An ordered monolayer of C6H6O (R-OH → RO* + ½ H2, R = phenyl) on bare TiN(100) (3.74 molecules per nm², 1 per cell) was studied in rev-vdW-DF2 (remark: this kind of calculation missed its lab check), where its monolayer thickness (from the uncoated surface's top atom to the molecules', not counting H) equals 4.9 Å. Within r2SCAN, a Ga atom (bonded to 5 O; 3.99 Å from the defect) at interstitial H (charge +1; as a hydroxyl; nearest metals Ga at 2.3 Å, In at 2.4 Å, Ga at 2.5 Å, In at 2.7 Å and Ga at 2.8 Å) in non-crystalline In-Ga oxide of metal composition In:Ga = 1:5 (remark: not checked against measurements; a learned potential made the glass; without the cell's charged background, about 0.2 eV higher per unit of positive charge; with the core hole its sign may differ) is found to have an initial-state Ga 1s binding-energy shift (relative to its element's mean in the defect-free film) of 0.37 eV and an initial-state Ga 1s binding-energy shift (relative to the same atom without the defect) of 0.06 eV. Within r2SCAN on r2SCAN+rVV10 geometries, an O atom (in C6H15O6Si; bonded to C and Si; accepting an H bond from O; one of 3 alike) of the adsorbed product of the step O-Si(OEt)3* + O3 → O-Si(OEt)2(OCHMe-OOOH)* (earlier: Si(OEt)4 binds at O-H and loses OEt as EtOH) on α-cristobalite SiO2(101) with 4.9 Q³ silanols/nm² (at a coverage of 0.61/nm²) (remark: the product may have lower forms) is found to have a Bader charge of O (ground state) of -1.39 e, a Bader charge of O (with the core hole, counting its charge) of -0.79 e, an adsorbate's gain of Bader electrons with the core hole (which overstates the charge transfer) of 0.10 and a range of the initial-state O 1s shifts over the like atoms (highest less lowest) of 0.23 eV. the loss of one Cl atom from adsorbed SiCl2I2 to the Si/Ti-terminated Ti5Si3(0001) surface, leaving SiClI2* and Cl* was studied in optB88-vdW//rev-vdW-DF2 (remark: the same calculation in rev-vdW-DF2 missed its lab check; the program warned about an electronic state; it probably has a faster way to split; only an estimate, as no saddle converged; a reactant or product has no intact minimum), where its energy of the transition state relative to the gas-phase reactant equals -2.98 eV. Within r2SCAN, Al on Zr's site next to Hf on Zr's site in monoclinic ZrO2 (space group P21/c) (charge -1) is found to have a Bader charge of O (one atom 3.0 Å from the defect's centre) of -1.36 e, a Bader charge of O (one atom 3.1 Å from the defect's centre) of -1.43 e, a Bader charge of Zr (mean over 2 atoms 3.2 Å from the defect's centre) of 2.65 e, a Bader charge of O (one atom 3.3 Å from the defect's centre, the lower in value of 2 sorts there) of -1.42 e, a Bader charge of O (one atom 3.3 Å from the defect's centre, the higher in value of 2 sorts there) of -1.36 e and a Bader charge of O (one atom 3.7 Å from the defect's centre) of -1.36 e. A Mg-on-Nb substitution (Mg_Nb) in tetragonal NbAl3 (niobium trialuminide) (space group No. 139) was studied in PBEsol on r2SCAN geometries (remark: not checked against measurements), where its solution energy (against bulk Mg and bulk Nb) equals 2.61 eV. Within rev-vdW-DF2, AlI2 on the Al/Cu-terminated η2-CuAl(001) surface, with a the longest and b the shortest cell axis (remark: some starts fell apart, so it may be short-lived) is found to have a net Bader charge on the adsorbate of -0.65 e, a work function change on adsorption (one adsorbate per 1.23 nm²) of 0.24 eV and a highest harmonic wavenumber of the adsorbate of 294 cm-1. Within r2SCAN+rVV10, a gain peak (mostly the antisymmetric deformation of CH3 bonded to C) in the infrared difference spectrum (after less before, reacting groups only, field normal to the surface, 20 cm-1 line width) of the step Si-H* + Ir(acac)3 → Si-Ir(acac)2* + Hacac on hydrogen-terminated silicon (100)-(2×1) with one hydrogen atom at each end of every dimer (computational cell 1.2 nm² in area) (remark: not checked against measurements; the product may have lower forms) is found to have an infrared intensity gained (per cell, as that of one line of the same height) of 25 km/mol. the reaction Hf(N(CH3)2)2(Cp)* → Hf(N(CH3)2)(Cp)* + N(CH3)2* on Hf/N-terminated HfN(100) was studied in rev-vdW-DF2 (remark: this method missed its lab check), where its activation barrier from the adsorbed reactant equals 0.91 eV. Within HISS, a Nb-on-Al substitution (Nb_Al) in alpha-alumina (space group No. 167) (M_tot = 0 μ_B at q = +2, M_tot = 1 μ_B at q = +1) (remark: such values missed their lab check) is found to have an emission width at 0 K (electron capture at charge +2) of 0.78 eV and an emission width at 0 K (hole capture at charge +1) of 0.77 eV. Within B3LYP-D4/C-PCM with 12 explicit outer waters, [MoO2(C6H4O2)2]²⁻(aq) (octahedral, singlet, ligand bound by 4 phenolic O; ligand, in any protonation state: catecholate) is found to have a mean bond length from Mo to the ligand's phenolic O of 2.070 Å, a mean bond length from Mo to oxo of 1.743 Å, a number of hydrogen bonds donated to the outer waters of 0.00 and a number of hydrogen bonds accepted from the outer waters of 7. The ligand transfer F* + BCl3 → Cl* + BFCl2, which hands Cl to a top Li atom (originally bonded to 5 F) on (100) facet of LiF (periodic surface cell, 1.18 nm² in area) was studied in HSE06-D3(BJ)//r2SCAN+rVV10 (remark: not checked against measurements), where its adsorption energy before reaction (negative if bound) equals -1.02 eV, its reaction energy (from the separated reactants to the separated products) equals -0.44 eV, its reaction energy (from the separated reactants to the adsorbed products, before desorption) equals -0.82 eV and its desorption energy of the gaseous product equals 0.37 eV.